Task: estimate the r²SCAN+U result for VF2 (P4_2/mnm).
Answer: maximum local moment m_max 2.28 μB, volume magnetization μ0M 0.00 T and energy by which FM order is favored over the best competing order -4 meV per magnetic atom

Q: What does DFT-r2SCAN give for Sr6Ge (P2_1/m)?
A: The calculated density is 3.02 g/cm3, the E_coh is 2.36 eV atom⁻¹ and the Fermi-level density of states is 0.36 per eV per atom.

Q: What does DFT-r2SCAN give for La3Ti2N5 (I4/mmm)?
A: The net spin moment is 0.0 μB per atom.

Task: estimate the r²SCAN+rVV10 result for Zn2AuSbO6 (Cc).
Answer: net spin moment 0.0 μB per atom

Task: estimate the DFT-HSE06 result for MnScO3 (Cc).
Answer: computed direct gap Eg^dir 2.52 eV

Task: estimate the r²SCAN+rVV10 result for Zn2TeS (P3).
Answer: formation energy from the elements -0.7 eV atom⁻¹

Task: estimate the r²SCAN+U result for NiMoO3 (P-1) (remark: the magnetic order is undecided).
Answer: maximum local moment m_max 1.66 μB and volume magnetization μ0M 0.00 T

Q: What does r²SCAN+rVV10 give for MgHgGe (Pnma)?
A: The cell volume per atom is 21 Å³ per atom.

Task: estimate the DFT-r2SCAN result for Mg2CrAu (P2_1/m).
Answer: formation energy from the elements -0.3 eV atom⁻¹

Q: What does DFT-r2SCAN give for the (100) surface of Ni2Pd7Sb (P4/nmm)?
A: The work function is 4.8 eV.

Task: estimate the DFT-r2SCAN result for MoB2O6 (Pmn2_1).
Answer: modulus of rigidity 15 GPa and modulus of elasticity 34 GPa

Q: What does r²SCAN+rVV10 give for W2Au3P5 (Pmn21)?
A: The cell volume per atom is 16 Å³ per atom.

Task: estimate the DFT-r2SCAN result for Nb2WCoB3 (Cmcm).
Answer: calculated density 10.12 g/cm3, decomposition energy (negative if stable) 11 meV atom⁻¹, E_coh 6.94 eV atom⁻¹ and Fermi-level density of states 0.43 per eV per atom

Q: What does DFT-r2SCAN give for a (010)-oriented surface of Li6Mn2ON2S (Pc)?
A: The γ_surf is 0.9 J/m^2.

Task: estimate the r²SCAN+U result for Mg5VO6 (P4/mmm).
Answer: incompressibility 170 GPa

Q: What does DFT-PBEsol give for Na3Mg3Hf6Ta2N14 (R3)?
A: The net spin moment is 0.0 μB per atom.

Task: estimate the r²SCAN+U result for MnFeF5 (Pnma).
Answer: incompressibility 92 GPa

Q: What does r²SCAN+U give for Li3Fe2(PO4)3 (R-3)?
A: The calculated density is 3.07 g/cm3 and the decomposition energy (negative if stable) is 6 meV atom⁻¹.

Task: estimate the G₀W₀@HSE06 with spin-orbit coupling result for TlAgCd6O8 (Fm-3m) (start: HSE06).
Answer: classification margin from one-shot GW 0.38 eV, E_inv (G0W0, negative for inverted bands) -0.38 eV and persistent inversion energy in the single-shot GW approximation -0.38 eV

Q: What does DFT-r2SCAN give for CrGa4Ge (Cm)?
A: The maximum local moment m_max is 2.03 μB, the volume magnetization μ0M is 0.00 T and the absolute DOS spin polarization at EF is 0.00 %.

Task: estimate the r²SCAN+U result for Na2V6O15 (P2_1/m).
Answer: cell volume per atom 12 Å³ per atom

Task: estimate the DFT-r2SCAN result for Al4SiC2 (P3).
Answer: net spin moment 0.0 μB per atom

Q: What does DFT-r2SCAN give for the (100) surface of CoGa2 (P4/mmm)?
A: The work function is 4.4 eV.

Q: What does r²SCAN+rVV10 give for zincblende TlSb?
A: The modulus of rigidity is 16 GPa and the modulus of elasticity is 42 GPa.